{"formula": "AuCuSn2", "sg": "R-3, rhombohedral", "case": "+2% (0001) biaxial strain, out-of-plane dimension fixed", "xc": "DFT (LDA)", "mean distance to the closest neighbouring atom [angstrom]": 2.618, "d_min(Sn–first shell) [angstrom]": 2.654, "d_max from Sn to its first coordination shell [angstrom]": 2.930}
{"formula": "gallium(II) selenide", "case": "sheet, uniaxial Δa/a0 = +1.5%, with a the shortest lattice vector", "xc": "DFT-r2SCAN", "mean distance to the closest neighbouring atom [angstrom]": 2.451, "thickness excluding van der Waals radii [angstrom]": 4.735, "d_min(Se–first shell) [angstrom]": 2.462, "d_max from Se to its first coordination shell [angstrom]": 2.474, "in-plane transverse strain [%]": -0.366}
{"formula": "NbSe4W", "sg": "P-6m2, hexagonal", "case": "-4.5% strain along [1-100], no Poisson relaxation", "xc": "r²SCAN+rVV10", "mean distance to the closest neighbouring atom [angstrom]": 2.530, "d_min(Se–first shell) [angstrom]": 2.510, "d_max from Se to its first coordination shell [angstrom]": 2.576}
{"formula": "rhombohedral perovskite LAO", "case": "+1.6% (0001) biaxial strain, out-of-plane dimension fixed", "xc": "DFT-PBE", "mean distance to the closest neighbouring atom [angstrom]": 2.057, "d_min(O–first shell) [angstrom]": 1.946, "d_max from O to its first coordination shell [angstrom]": 1.946}
{"formula": "Mg2O6SiSn", "sg": "R3, rhombohedral", "case": "+2.25% (10-10) biaxial strain, out-of-plane dimension fixed", "xc": "DFT-PBE", "mean distance to the closest neighbouring atom [angstrom]": 1.914, "d_min(Mg–first shell) [angstrom]": 2.038, "d_max from Mg to its first coordination shell [angstrom]": 2.366}
{"formula": "Ga2SeTe2", "case": "sheet, on the lattice of Sc2SeTe2", "xc": "DFT-PBE", "mean distance to the closest neighbouring atom [angstrom]": 2.773, "thickness excluding van der Waals radii [angstrom]": 6.385, "avg. NN distance at the Ga site (6 neighbors) [angstrom]": 2.816}
{"formula": "C2GeSi3", "sg": "Imm2, orthorhombic", "case": "-4.5% (001) biaxial strain, out-of-plane dimension fixed", "xc": "DFT-PBEsol", "mean distance to the closest neighbouring atom [angstrom]": 1.922, "d_min(Ge–first shell) [angstrom]": 2.284, "d_max from Ge to its first coordination shell [angstrom]": 2.331}
{"formula": "HfSe4Ti", "case": "sheet, in-plane strain: +1.5%, biaxial", "xc": "DFT-PBE", "mean distance to the closest neighbouring atom [angstrom]": 2.616, "thickness excluding van der Waals radii [angstrom]": 3.119, "d_min(Se–first shell) [angstrom]": 2.603, "d_max from Se to its first coordination shell [angstrom]": 2.679}
{"formula": "AlRhCo2", "sg": "R-3m", "case": "on the lattice of IrRhCo2", "xc": "DFT-PBEsol", "mean distance to the closest neighbouring atom [angstrom]": 2.548, "avg. NN distance at the Al site (12 neighbors) [angstrom]": 2.574}
{"formula": "C4HfTi2W", "sg": "C2/m, monoclinic", "case": "shear strain of +3.6% between the [100] and [010] directions", "xc": "DFT-PBE", "mean distance to the closest neighbouring atom [angstrom]": 2.162, "d_min(W–first shell) [angstrom]": 2.171, "d_max from W to its first coordination shell [angstrom]": 2.233}
{"formula": "AlGa2N3", "sg": "I-4m2, tetragonal", "case": "shear strain of +1.5% between the [100] and [001] directions", "xc": "DFT-PBEsol", "mean distance to the closest neighbouring atom [angstrom]": 1.917, "d_min(N–first shell) [angstrom]": 1.893, "d_max from N to its first coordination shell [angstrom]": 1.954}
{"formula": "Hg2N2Zn", "sg": "I4/mmm, tetragonal", "case": "constrained to the Cd2ZnN2 lattice", "xc": "DFT-PBEsol", "mean distance to the closest neighbouring atom [angstrom]": 2.062, "avg. NN distance at the Hg site (5 neighbors) [angstrom]": 2.422}
{"formula": "AsEuPZn2", "sg": "P3m1, trigonal", "case": "shear strain of +3.6% between the [11-20] and [1-100] directions", "xc": "DFT-PBE", "mean distance to the closest neighbouring atom [angstrom]": 2.585, "d_min(As–first shell) [angstrom]": 2.511, "d_max from As to its first coordination shell [angstrom]": 2.630}
{"formula": "As3Cl3Cs4", "sg": "Cm, monoclinic", "case": "+2% (001) biaxial strain, out-of-plane dimension fixed", "xc": "DFT-r2SCAN", "mean distance to the closest neighbouring atom [angstrom]": 3.071, "d_min(Cl–first shell) [angstrom]": 3.297, "d_max from Cl to its first coordination shell [angstrom]": 3.707}
{"formula": "Hf6S10SeTe", "case": "sheet, in-plane strain: +3%, biaxial", "xc": "DFT-PBE", "mean distance to the closest neighbouring atom [angstrom]": 2.592, "thickness excluding van der Waals radii [angstrom]": 3.303, "d_min(Te–first shell) [angstrom]": 2.926, "d_max from Te to its first coordination shell [angstrom]": 2.941}
{"formula": "Mn2HgCd", "sg": "Fm-3m", "case": "+2.4% uniaxial strain along [111], other dimensions held", "xc": "DFT-PBE", "mean distance to the closest neighbouring atom [angstrom]": 2.859, "d_min(Mn–first shell) [angstrom]": 2.859, "d_max from Mn to its first coordination shell [angstrom]": 2.923}